Relaxed structures from a DFT study of the reaction Al(CH3)* → Al* + CH3* on Al-terminated Al3Ta(110) precovered with 9.3 C per nm²

They can include metastable forms and reference structures, such as a clean host or a free molecule. Learned potentials proposed many of the starting structures, and made any amorphous part.

A slab (Al66C13Ta18), relaxed in rev-vdW-DF2 with the first 48 atoms held:
97
Lattice="10.8783 0 0 -2.7196 12.8247 0 0 0 25" pbc="T T F"
Al 1.36 2.138 6
Al 4.079 2.138 6
Al 6.799 2.138 6
Al 9.518 2.138 6
Al -1.36 6.412 6
Al 1.36 6.412 6
Al 4.079 6.412 6
Al 6.799 6.412 6
Al -1.36 10.687 6
Al 1.36 10.687 6
Al 4.079 10.687 6
Al 6.799 10.687 6
Al 0 0 7.36
Ta 2.72 0 7.36
Al 5.439 0 7.36
Ta 8.159 0 7.36
Ta 0 4.275 7.36
Al 2.72 4.275 7.36
Ta 5.439 4.275 7.36
Al 8.159 4.275 7.36
Al 0 8.55 7.36
Ta 2.72 8.55 7.36
Al 5.439 8.55 7.36
Ta 8.159 8.55 7.36
Al 1.36 2.138 8.72
Al 4.079 2.138 8.72
Al 6.799 2.138 8.72
Al 9.518 2.138 8.72
Al -1.36 6.412 8.72
Al 1.36 6.412 8.72
Al 4.079 6.412 8.72
Al 6.799 6.412 8.72
Al -1.36 10.687 8.72
Al 1.36 10.687 8.72
Al 4.079 10.687 8.72
Al 6.799 10.687 8.72
Ta 0 0 10.079
Al 2.72 0 10.079
Ta 5.439 0 10.079
Al 8.159 0 10.079
Al 0 4.275 10.079
Ta 2.72 4.275 10.079
Al 5.439 4.275 10.079
Ta 8.159 4.275 10.079
Ta 0 8.55 10.079
Al 2.72 8.55 10.079
Ta 5.439 8.55 10.079
Al 8.159 8.55 10.079
Al 9.562 2.127 11.214
Al 1.318 2.14 11.263
Al 4.061 2.18 11.3
Al 6.684 2.183 11.251
Al 1.399 6.298 11.39
Al 6.837 6.4 11.414
Al -1.331 10.682 11.405
Al 4.16 6.357 11.486
Al 6.859 10.688 11.524
Al -1.307 6.334 11.562
Al 1.369 10.727 11.594
Al 4.088 10.835 11.554
Ta 2.631 0.345 12.691
Ta 8.166 8.417 12.727
Al 8.175 3.689 12.797
Ta -0.041 3.934 12.805
Ta 8.066 0.499 12.87
Ta 5.481 4.161 12.856
Ta 2.644 8.261 12.888
Al 0.039 0.13 13.05
Al -0.086 8.793 13.041
Al 5.395 8.775 12.999
Al 5.376 0.39 13.107
Al 2.602 3.59 13.171
C 1.231 2.011 13.39
C 6.699 2.161 13.362
C 4.131 11.819 13.427
C 1.484 9.985 13.627
C 6.882 10.055 13.595
C -1.16 7.169 13.736
Al 0.692 6.288 13.97
C 7.132 4.835 14.138
Al 6.327 6.604 14.135
Al -2.159 10.445 14.223
C 9.428 0.397 14.394
C 4.092 3.973 14.377
C 2.392 7.046 14.448
Al 3.392 10.299 14.418
C -1.145 12.044 14.376
Al 8.93 5.537 14.484
C 4.011 0.608 14.592
C 9.619 3.664 14.572
Al 3.941 5.935 14.71
Al 5.871 11.385 14.675
Al 0.75 11.496 14.654
Al -0.339 1.973 14.947
Al 5.012 2.308 15.031
Al 2.08 0.991 15.249
Al 7.502 3.114 15.189
